wurtzite AlN in P63mc, Li on Al's site next to Mg on Al's site, charge 0, spin 3/2, about Cs symmetry, nucleus: Al with 4 N at 1.87 to 1.89 Å, 3.74 Å from the atom with the most spin, mean of 2 alike | PBEsol on HSE06 geometries (remark: the isotropic part lacks core polarization) | isotropic ²⁷Al hyperfine coupling a: -6.73 MHz | axial ²⁷Al hyperfine coupling b (A∥ = a + 2b): 0.31 MHz